Formula	Space group	System	Theory	Remark	Energy relative to the ferromagnetic start [meV per Cr atom]
Cr4TaC5	R-3m	spin-unpolarized	BLYP	doubtful: it includes the strain energy of another functional's geometry	26.25
spinel CdCr2S4	Fd-3m	no spin	DFT-LDA	-	789.9
Cr4MgO8	F-43m	spin-unpolarized	LAK	doubtful: it includes the strain energy of another functional's geometry	1509
Cr2Hg4As3I3	Pm	spin-unpolarized	SCAN	doubtful: it includes the strain energy of another functional's geometry	2226
spinel Cr2ZnO4	-	spin-unpolarized	DFT (PBEsol)	-	1022
CrCaLiF6	P-31c	ferromagnetic (0001) sheets with alternating magnetization	DFT (PBE)	doubtful: it includes the strain energy of another functional's geometry	-0.23
NbTaCrC3	Amm2	ferromagnetic (100) sheets with alternating magnetization	RPBE	doubtful: it includes the strain energy of another functional's geometry	-36.69
NiAs-type CrTe	P63/mmc	no spin	r2SCAN meta-GGA	doubtful: it includes the strain energy of another functional's geometry	1347
CuAl2-type CrSb2	-	ferromagnetic (001) sheets with alternating magnetization	WC	doubtful: it includes the strain energy of another functional's geometry	237.9
NiAs-type CrSb	P63/mmc	spins alternating (10-10) planes	DFT (PBE)	doubtful: it includes the strain energy of another functional's geometry	85.14
LiCr2InF8	I422	spins alternating (101) planes	revPBE	doubtful: it includes the strain energy of another functional's geometry	0.62
CrF3	R-3c	ferromagnetic (10-10) sheets with alternating magnetization	PBEsol+U	doubtful: it includes the strain energy of another functional's geometry	-1.45
CrSi	P63/mmc	spins alternating (11-20) planes	r2SCAN meta-GGA	doubtful: it includes the strain energy of another functional's geometry	119.1
Cr2CN	R-3m	ferromagnetic (0001) sheets with alternating magnetization	AM05	doubtful: it includes the strain energy of another functional's geometry	47.64
high-temperature clinopyroxene CrLiSi2O6	-	spin-unpolarized	DFT (PBE)	-	1639
Nb3CrS6	P6_322	ferromagnetic (0001) sheets with alternating magnetization	SCAN	doubtful: it includes the strain energy of another functional's geometry	14.26